| Compound | Space group | Theory | Result |
|---|---|---|---|
| monoclinic PaAsS4 | C2 | r²SCAN+SOC | r²SCAN bandgap including SOC 1.27 eV |
| triclinic FePbTl2Br6 | P-1 | r²SCAN+U+rVV10 | formation energy per atom -0.91 eV per atom |
| orthorhombic CuCoZr | Cmcm | r2SCAN meta-GGA | computed energy band gap 0.00 eV |
| stannite Cu2MnSnS4 | I-42m | r2SCAN meta-GGA | average Bader volume per Cu atom 13.9 Å3; average Bader volume per Mn atom 14.0 Å3; average Bader volume per Sn atom 18.6 Å3; average Bader volume per S atom 25.5 Å3 |